First-principles data

## the reaction Cu(acac)2* → Cu(CH3C(O)CHC(CH2)O)(acac)* + H* on Al-terminated θ-CuAl2(001) precovered with 5.5 C2H5 per nm², 1.83 nm² cell, acac: acetylacetonate
RPBE//rev-vdW-DF2 results
remark: the surface itself rearranges; the layer rearranges into a higher form than its reference, and a lower one may exist; an adsorbed state may be short-lived; it may split as it lands; the reactant is unbound in this method, so this means little
energy barrier for the surface reaction from the adsorbed initial state: 1.14 eV

## 4H-SiC in P6<sub>3</sub>mc, Ti-vacancy pair (Ti<sub>Si</sub>–V<sub>C</sub>), 4H polytype, charge +2, on the C site with 4 Si at 1.88 to 1.90 Å and the Si site with 4 C at 1.88 to 1.89 Å, atom: C with 3 Si at 1.88 Å and 1 Ti at 2.00 Å, 2.0 Å from the defect
HSE06 ΔSCF on r²SCAN geometries results
remark: such values missed their lab check
C 1s core-level shift relative to the same site in the perfect crystal: 0.47 eV
C 1s binding energy minus its site-averaged value in the defect-free lattice: 0.45 eV

## CH3C(O)2CHC(CH)O adsorbed on Rh(100)
rev-vdW-DF2 results
minimum bond length from adsorbed-species carbon to surface rhodium: 2.01 Å
minimum bond length from adsorbed-species oxygen to surface rhodium: 1.98 Å
longest C–C bond in the adsorbed species: 1.54 Å
maximum C-O bond length within the adsorbate: 1.47 Å

## bare c(4×4)β-reconstructed GaAs(001) surface, reaction AsH2C(CH3)3(g) → AsHC(CH3)3* + H* (dissociative adsorption) at the two atoms of one dimer (bare As and bare As), dimer in the middle position of its block, in-plane cell area 1.28 nm²
rev-vdW-DF2//r²SCAN+rVV10 results
remark: r2SCAN+rVV10 missed its lab check on barriers; other bonds change too
reverse activation energy: 0.66 eV

## H<sub>3</sub>PO<sub>4</sub> attack on a Sc(OH)<sub>2</sub>(H<sub>2</sub>O)-NHSc(OH)<sub>2</sub>(H<sub>2</sub>O) cluster representing ScN with Sc–N bond rupture in aqueous medium, 3 extra explicit H2O, [etchant] = 1 M, incoming ligand coordinates to the metal first
LC-ωPBE-D3(BJ)/SMD//B3LYP-D4 results
remark: this method missed its lab check; the change with temperature is unreliable; the metal has fewer neighbors than in many solids, so may react far more easily than its film; the metal may hold too few waters; ωB97M-V's barriers on metals are below measured ones; forms with a further bridge, which can be much lower, were left out
log10 k (Eyring, per bond, k in s⁻¹, 80 °C, 1 M etchant): 2.9
log10 k (Eyring, per bond, k in s⁻¹, 160 °C, 1 M etchant): 4.8

## interstitial chlorine just below the Al/Ru-terminated (110) surface of RuAl, 1.3 chlorine atoms per nm², in the most stable of the sites lying 2.15 to 4.3 Å under the surface
RPBE on rescaled rev-vdW-DF2 geometries results
remark: the same calculation in rev-vdW-DF2 missed its lab check on pure metals; metastable, as a structure with a displaced host atom lies lower
E<sub>abs</sub> of Cl (gas ref. HCl − 0.5 H<sub>2</sub>, exothermic negative): 5.31 eV
energy relative to the adsorbed state Cl*: 6.28 eV

## chlorine incorporated in place of oxygen in an amorphous Ga-Zn-O network (Ga-to-Zn ratio of 5 to 1), on a threefold-coordinated O site with Ga neighbors at 1.79, 1.88 and 1.91 Å in the pristine host
r²SCAN results
remark: a learned potential made the glass; not checked against measurements; one site in one model
Fermi level, counted upwards from the conduction band minimum, at which the ion takes two electrons and parts into a neutral O vacancy and a distant ion (charge +1): -0.59 eV

## HI* → H* + I* on O-precovered Ru(0001) (11.8 O/nm²), periodic surface cell of 1.02 square nanometres
RPBE//rev-vdW-DF2 results
remark: the saddle is mainly another motion than the bond's breaking; the reactant is unbound in this method, so this means little
energy barrier for the surface reaction from the adsorbed initial state: 0.24 eV

## chd* → cyclo[CH<sub>2</sub>CHCHCHCHCH]* + H* over molybdenum (110) precovered with 8.0 chlorine atoms per nm², 1.12 nm² cell, chd: 1,3-cyclohexadiene
harmonic transition-state theory on RPBE//rev-vdW-DF2 results
remark: the barrier may be too low, as DFT didn't follow the whole path; may be too fast, as any rise to the separated fragments isn't counted
log10 of the reactive uptake coefficient at 300 °C, excluding site blocking by the layer: -20.9

## layered hexagonal GaN alloyed with Ca and Sn (12.5% and 12.5% of the cation sublattice, respectively), flat layers imposed, zero stress, one Ga<sub>36</sub>Ca<sub>6</sub>Sn<sub>6</sub>N<sub>48</sub> special quasirandom structure (SQS)
HSE06 on r²SCAN+rVV10 geometries results
remark: not checked against measurements
energy difference from the wurtzite phase, E − E<sub>wurtzite</sub>: 356.5 meV per formula unit

## NbAl<sub>3</sub> in I4/mmm, In diffusion by exchange with a vacancy, on the Al sublattice, in a pair with one Al vacancy
PBEsol on r²SCAN geometries results
remark: not checked against measurements
impurity–vacancy binding energy (positive if attractive): 0.15 eV

## the reaction Hf(MeCp)(NH2)* → Hf(NH2)* + (MeCp)* on Hf/N-terminated HfN(100)
optB88-vdW//rev-vdW-DF2 results
remark: the same calculation in rev-vdW-DF2 missed its lab check
energy barrier for the surface reaction from the adsorbed initial state: 1.83 eV

## H_i defect in amorphous In-Ga-Zn oxide, cation ratio In:Ga:Zn = 2:1:3, N = 162 atoms, sample 1, E<sub>F</sub> − E<sub>CBM</sub> = 0, with respect to ½H<sub>2</sub>
HISS results
remark: a learned potential made the glass; the activation energy is too high, to judge by measurements
ΔE<sub>f</sub>(min) + ΔE<sub>m</sub>(long-range) for charge state +1: 0.35 eV

## Ag at the coincidence interface of Rh(111) with β-Si3N4(0001), one solute atom per 1.56 nm², matched at 25:3 surface cells, rotated by 30°, Si3N4 strained by 2% and 2%
r²SCAN results
remark: this method missed its lab check; an idealized interface, with no sites tried inside the Si3N4; the host has moments that may be an artifact; the fracture surfaces are metastable; includes a transfer of charge that parted faces wouldn't have
Rice-Wang change in work of separation per solute atom, solute on the Si<sub>3</sub>N<sub>4</sub> fracture surface (negative if embrittling): 0.50 eV
solute-induced change in the work of separation per unit area, with the solute left on the Si<sub>3</sub>N<sub>4</sub> fracture surface: 0.05 J/m²

## dried a-SiO<sub>2</sub> with strained, exposed Si atoms and 1.4 free OH groups per nm², C atom (bonded to 2 H, N and C; one of 4 alike) of intact adsorbed SiH2(NEt2)2, adsorbate coverage of 0.69 per nm²
PBEsol ΔSCF on r²SCAN+rVV10 geometries results
remark: its lab check passed, but had no case like this; one small patch, and a learned potential made the glass; the surface is metastable, as it has a lower form; at best metastable, as a reacted form is lower
C 1s core ionization energy (relative to the vacuum level of the surface with no adsorbate, calibrated using one experimental peak): 292.05 eV

## Zn<sub>2</sub>SnO<sub>4</sub> (P<sub>4122</sub>) with 12.5% of the Sn sites occupied by Sb (1.5×10²¹ cm⁻³), periodic dopants in the neutral charge state, lattice vectors of the r2SCAN-relaxed undoped host, spin-orbit effects omitted
LAK on r²SCAN geometries results
remark: not checked against measurements
theoretical intrinsic band gap of the host material: 2.263 eV